Computed values

Task: estimate the r²SCAN result for dipotassium tetrabromopalladate in P4/mmm (remark: doubtful).
Answer: hole mass (harmonic mean over directions) 3.553 m_e